Calculated properties

rhombohedral KYIn2Cl6 (potassium yttrium indium chloride) (R3) / PET-OMAD-S (machine-learned potential) / atomic volume 32 A^3/atom
tetragonal intermetallic TiPt4Al3 (I4/mmm) / N12 / D(E) averaged from about 0.2 eV below to about 0.2 eV above EF 0.459 states/eV per atom / shear modulus (VRH average) 48.69 GPa / E_Hill 134.9 GPa / elastic modulus C11 289.8 GPa / elastic modulus C12 155.1 GPa / elastic modulus C13 131.7 GPa
orthorhombic BaZn2AlGe (barium zinc aluminum germanide) (Imm2) / DFT-PBEsol / polycrystalline longitudinal sound velocity 4.414 km s⁻¹ / polycrystalline transverse sound velocity 2.645 km s⁻¹ / Debye temperature from elastic wave velocities 315.4 K
tetragonal Li2MgSiTe4 (I-42m), -1% strain applied along the [100] axis / DFT (LDA) / energy difference ΔE with respect to the unstrained lattice 0.190 meV/atom / uniaxial stress (+ tensile, − compressive) -0.202 GPa
trigonal ordered GeS0.5Se0.5Te (P3m1) / vdW-DF-cx / formation enthalpy -0.1 eV per atom
hexagonal intermetallic AlZr6Sn (P-6m2) / DFT-PBEsol / lowest zone-center optical phonon frequency (negative if imaginary) 70.99 cm⁻¹ / phonon-limited basal-plane resistivity at room temperature 119.3 μΩ cm / phonon contribution to the c-axis resistivity at room temperature 41.22 μΩ cm / e-ph coupling constant 0.446 / conduction-electron mean free path at room temperature 3.624 nm
trigonal ordered Ba0.5Sr0.5AgP (P-3m1), (0001) in-plane biaxial strain of -2.4% / DFT-PBEsol (remark: without LO-TO splitting) / maximum zone-center phonon frequency (no LO-TO splitting) 273 cm⁻¹
monoclinic ordered Al0.4In0.2Ga0.4As (Cm), (010) in-plane biaxial strain of -1.2% / DFT-HSE06 / lowest zone-center optical phonon frequency (negative if imaginary) 57.59 cm⁻¹
rhombohedral ordered In0.5Ga0.5N (R3m), (0001) in-plane biaxial strain of -1% / DFT-PBEsol / energy difference ΔE with respect to the unstrained lattice 3.028 meV/atom / half-trace of the in-plane stress tensor (compression negative) -3.237 GPa
monoclinic ordered Al0.5In1.5SiS (C2) / DFT (LDA) (remark: doubtful: it includes the strain energy of another functional's geometry) / formation enthalpy -0.2 eV per atom
monoclinic ordered Sc0.5In0.25Al0.25N (Pm), (010) in-plane biaxial strain of +1.5% / GW (G0W0@HSE06) / computed Eg^dir 3.133 eV
orthorhombic Nb2TaC3 (niobium tantalum carbide) (Immm) / DFT-PBEsol / D(E) averaged from about 0.2 eV below to about 0.2 eV above EF 0.330 states/eV per atom / shear modulus (VRH average) 217.8 GPa / E_Hill 535.2 GPa / orientationally averaged unscreened plasma frequency 7.215 eV / mean ρ0 × λ over crystal directions 7.939 10⁻¹⁶ Ω m² / Poisson's ratio from the Hill-averaged bulk and shear moduli 0.229